Si(001)-(2×1) slab with the remaining surface sites passivated by hydrogen, band of the antisymmetric Si-H stretch of SiH3 bonded to Si (4 modes per cell) at the reacting site after the step Si2H6(g) → SiH3* + SiH3* (at the two atoms of one dimer (bare Si and bare Si)), cell area 2.4 nm² by rev-vdW-DF2 (remark: the product may have lower forms) => average length of the stretching bonds 1.497 Å